Simulation summary

When a Ga atom (bonded to 4 O; 3.41 Å from the defect) (the higher in coupling of 2 such) at an O vacancy with two H 4.0 and 5.8 Å away (charge +2; as one H on metal and a hydroxyl; the missing O was bonded to 3 Ga; the metals nearest to the vacant site are Ga at 2.1 Å, Ga at 2.2 Å, Ga at 2.6 Å, Ga at 2.8 Å and Ga at 3.0 Å) in amorphous ternary oxide containing indium and gallium in a mole ratio of 1 to 5 is calculated with LAK on r²SCAN geometries (remark: such values missed their lab check; a learned potential made the glass; includes a lasting rearrangement of the glass), the ⁷¹Ga quadrupolar coupling constant C_Q is -14.8 MHz.
When a Ga atom (bonded to 4 O; 3.25 Å from the defect) at an O vacancy holding two H (charge +2; as one H on metal and a hydroxyl; the missing O was bonded to 3 Ga; nearest metals Ga at 1.8 Å, Ga at 1.8 Å, Ga at 2.3 Å, Ga at 2.9 Å and Ga at 3.3 Å) in amorphous Ga₂O₃ is calculated with r2SCAN (remark: such values missed their lab check; a learned potential made the glass), the ⁷¹Ga quadrupolar coupling constant C_Q is -13.4 MHz and the EFG asymmetry parameter η is 0.62.
We ran r2SCAN on a Ga atom (bonded to 5 O; 2.57 Å from the defect) at an O vacancy (charge 0; the missing O was bonded to 1 In, 1 Ga and 1 Zn; nearest metals In at 2.3 Å, Zn at 2.3 Å, Ga at 2.6 Å, Ga at 2.6 Å and Zn at 3.2 Å) in amorphous In-Ga-Zn oxide (In:Ga:Zn = 1:4:1) (remark: such values missed their lab check; a learned potential made the glass; it may ionize in a larger cell; includes a lasting rearrangement of the glass) and found that its ⁷¹Ga quadrupolar coupling constant C_Q is -23.6 MHz and its EFG asymmetry parameter η is 0.85.
When a Ga atom (bonded to 6 O; 3.66 Å from the defect) at an O vacancy (charge 0; the missing O was bonded to 3 Ga; nearest metals Ga at 1.4 Å, Ga at 1.6 Å, Ga at 2.0 Å, Ga at 2.8 Å and Zn at 3.1 Å) in amorphous ternary oxide containing gallium and zinc in a mole ratio of 5 to 1 is calculated with HSE06 on r²SCAN geometries (remark: such values missed their lab check; a learned potential made the glass), the ⁷¹Ga quadrupolar coupling constant C_Q is 21.7 MHz.
When a Ga atom (bonded to 4 O; 3.51 Å from the defect) at interstitial H (charge +1; as a hydroxyl; nearest metals Ga at 2.3 Å, In at 2.7 Å, Ga at 3.1 Å, In at 3.3 Å and Ga at 3.3 Å) in amorphous In-Ga oxide (In:Ga = 1:2) is calculated with LAK on r²SCAN geometries (remark: such values missed their lab check; a learned potential made the glass), the ⁷¹Ga quadrupolar coupling constant C_Q is -11.3 MHz.